Computed values

initially adsorbate-free β-Si3N4(0001) surface in a rearranged configuration, carrying adsorbed Cl at 5.3/nm², cell area 1.50 nm² by r²SCAN+rVV10 (remark: a rebuilt layer, which a real surface needn't reach) => number of broken back bonds per cell 13
Si(100)-(2×1), with one Br on each dimer atom, after replacing 6.8 Br per nm² by F, 1.18 nm² cell by r²SCAN+rVV10 => number of broken back bonds per cell 0